Computed values

Compound; System; Functional; Remark; Net spin moment (charge state +1) [μB]; Largest Hirshfeld spin of one atom, on W (charge state +1) [μB]
W on Ga's site with added H near the interface of amorphous SiO2 on β-Ga2O3(-201); 2.6 Å into the β-Ga2O3 from interface 1; HSE06; "one site in one model; its depth differs with its charge"; 1; 0.77